Simulation summary

An In atom (with a share of the trapped electrons; neighbours O at 2.05, 2.12, 2.17 and 2.18 Å; nearest metal In at 3.05 Å; 4.28 Å from the defect) at interstitial H (charge -1; as a hydroxyl; nearest metals Zn at 2.3 Å, In at 2.5 Å, In at 2.6 Å, In at 2.7 Å and In at 2.9 Å) in InGaZnO4 (amorphous, quench rate = 270 K/ps) was studied in LAK ΔSCF on r²SCAN geometries (remark: not checked against measurements; a learned potential made the glass; metals trap two of the electrons, and in HSE06 such forms are almost never as stable as charge +1; without the cell's charged background, about 0.2 eV higher per unit of positive charge), where its core-level In 3d binding-energy shift (relative to its element's mean in the defect-free film) equals -0.42 eV.